DFT results

| Formula | Symmetry | System | Functional | Result |
|---|---|---|---|---|
| AsPSr2Zn | Cmc21, #36 | temperature: 300 K | r²SCAN+rVV10 | lattice heat conductivity 0.97 W/(m·K); κ_lat without phonon-isotope scattering 0.97 W/(m·K); lattice thermal conductivity of a polycrystal with 100 nm grains 0.83 W/(m·K); lattice contribution to the thermal diffusivity 0.63 mm²/s; CV 1.53 MJ/(m³ K); heat-capacity-weighted mean anharmonic linewidth relative to frequency (%) 6.2 |
| CaSeO4 | Cmce | at 300 K | r²SCAN | lattice heat conductivity 3.7 W/(m·K); κ_lat without phonon-isotope scattering 3.8 W/(m·K); lattice thermal conductivity of a polycrystal with 100 nm grains 3.0 W/(m·K); lattice contribution to the thermal diffusivity 1.7 mm²/s; CV 2.22 MJ/(m³ K); heat-capacity-weighted mean anharmonic linewidth relative to frequency (%) 2.4 |
| Cu4P8Si | I41/a, #88 | temperature: 300 K | r²SCAN | κph ∥ a 0.91 W/(m·K); phonon thermal conductivity along b 0.91 W/(m·K); lattice thermal conductivity κl in the c direction 1.6 W/(m·K) |
| Cr3GaHfSe8 | R3m, #160 | temperature: 600 K | r²SCAN | lattice heat conductivity 3.1 W/(m·K); κ_lat without phonon-isotope scattering 3.2 W/(m·K); lattice thermal conductivity of a polycrystal with 100 nm grains 1.8 W/(m·K); lattice contribution to the thermal diffusivity 1.7 mm²/s; CV 1.80 MJ/(m³ K); heat-capacity-weighted mean anharmonic linewidth relative to frequency (%) 1.7 |